Computed values

Q: What does LDA on r2SCAN+rVV10 geometries give for (001)-oriented polar orthorhombic Hf0.5Zr0.5O2 (space group Pca2_1) between short-circuited (110)-oriented molybdenum electrodes (8 cation planes thick, ordered alloy, bcc Mo strained to fit the film, abrupt single-domain model, polarization counted from cubic fluorite, polarized from bottom to top, with one O vacancy between cation planes 3 and 4 from the bottom, on a site that is threefold in the bulk, one per 79 Å², neutral cell) (remark: not checked against measurements; the defect is spread over several sites; includes a change in the film far from the defect)?
A: The uncorrected energy cost of creating a vacancy, taking O2 at 0 K as the reference state is 6.32 eV.